{"formula": "gallium tin arsenide Ga2SnAs2", "sg": "Imm2", "xc": "DFT-HSE06", "theoretical electronic band gap [eV]": 0.00}
{"formula": "thallium indium tin sulfide TlInSn2S4", "sg": "C2/m", "xc": "DFT-HSE06", "theoretical electronic band gap [eV]": 0.92}
{"formula": "Ba2GePoO6", "sg": "Fm-3m", "xc": "DFT-HSE06", "net magnetization [μ_B/atom]": 0.00}
{"formula": "palladium mercury selenide Pd5HgSe", "sg": "P4/mmm", "xc": "DFT-r2SCAN", "net magnetization [μ_B/atom]": 0.00}